First-principles data

Compound & Space group & Case & Method & Remark & Result & expt. \\
\hline
Sc3Al2InN6 & C2/m & - & MACE-MPA-0 (machine-learned potential) & - & average volume per atom 10.7 Å^3/atom & - \\
MoSi4C5 & P3m1 & neutral Si vacancy (site 4 of 4), 40-atom cell & LDA & doubtful: the average over energy may be far from the value at the Fermi level itself, and can even change the other way & electronic density of states near the Fermi level (within about 0.4 eV) 0.212 states/eV per atom & - \\
ordered Si$_{2.5}$Ge$_{1.5}$C & Cm, monoclinic & P at the C position (site 1 of 2), on 1 of 6 sublattice sites & optB88-vdW & - & electronic density of states near the Fermi level (within about 0.4 eV) 0.177 states/eV per atom & - \\
MgZnSe2 & P63mc & (10-10) surface, 10.6 Å film & GGA-PBEsol & - & E$_{vac}$ − E$_{CBM}$ 4.65 eV & - \\
ordered ThSe$_{1.5}$S$_{1.5}$ & Pm, monoclinic & - & mBJ & - & average electron effective mass 0.68 m0 & - \\
PtTiS$_3$Te & - & atomically thin sheet & WC & doubtful: it includes the strain energy of another functional's geometry & formation energy from the elements -0.75 eV per atom & - \\
PtPdSi & I-4m2 & (100) surface, 10.1 Å film & GGA-PBE & - & surface formation energy 1.26 J/m2 & - \\
Ru$_3$Nb & P4/mmm, tetragonal & Cu at the Ru position (site 2 of 2), -1.6% (001) epitaxial strain, dopant fraction 1/24 & PET-OMat-S (machine-learned potential) & - & energy of substitution 0.11 eV & - \\
Zn$_2$CdMgS$_4$ & R3m, rhombohedral & - & GGA-PBE & - & Hill shear modulus 23.78 GPa; Young's modulus (Voigt–Reuss–Hill average) 63.03 GPa; elastic stiffness coefficient c$_{11}$ 93.46 GPa; elastic stiffness coefficient c$_{12}$ 45.15 GPa & - \\
WTeSe & Pm & - & r2SCAN+rVV10 & - & density 9.265 g/cm3; mean NN distance 2.599 Å; unit cell dimension a 5.920 Å; b-axis lattice constant 3.422 Å; unit-cell edge length c 13.82 Å; β (conventional cell) 90.02 ° & - \\
berndtite (stannic sulfide) & P-3m1, trigonal & atomically thin sheet, 2-layer & LDA (VWN) & - & calculated band-gap energy 1.33 eV & SnS2 (P-3m1): band gap = 2.27 eV (monolayer) \\
antifluorite dirubidium sulfide & Fm-3m, cubic & I at the S position, dopant: I, 12.5% & GGA-PBEsol & - & calculated widest band gap in the vicinity of the Fermi level 1.647 eV; calculated HOMO-LUMO energy gap ΔE$_{HL}$ 0.000 eV & - \\
CuAl3 & P-3m1 & neutral Al vacancy (next to 9 Al and 3 Cu), 36-atom cell & GGA-PBEsol & - & average outward relaxation of the first-neighbor shell around the defect -0.033 Å; largest displacement of a host atom 0.041 Å & - \\
AlCu$_3$ & Pmmm, orthorhombic & neutral vacancy on the Cu sublattice (next to 4 Al and 8 Cu), 32 atoms per supercell & r²SCAN & - & electronic density of states near the Fermi level (within about 0.4 eV) 0.278 states/eV per atom & - \\
ordered ZnS$_{0.5}$Se$_{0.5}$ & R3m, rhombohedral & (11-20) slab, 7.8 Å thick film & GGA-PBE & - & valence band maximum below the vacuum level 5.84 eV & - \\
rock-salt SrS & Fm-3m & (001) surface, 14.8 Å film & r²SCAN & - & E$_{vac}$ − E$_{CBM}$ 1.94 eV & - \\